First-principles data

alpha-Al2O3, Mo dopant on an Al site, charge 0, spin 3/2, about C3 symmetry, nucleus: Mo with 6 O at 2.03 to 2.08 Å, part of the defect and with the most spin by DFT-HSE06 (remark: transition-metal guests' couplings missed their lab check; the orbital term is left out, and may be large) -> principal ⁹⁵Mo hyperfine value (smallest in size) 90.8 MHz, principal ⁹⁵Mo hyperfine value (middle in size) 92.5 MHz, principal ⁹⁵Mo hyperfine value (largest in size) 92.5 MHz, core-polarization part of the isotropic ⁹⁵Mo hyperfine coupling 16.6 MHz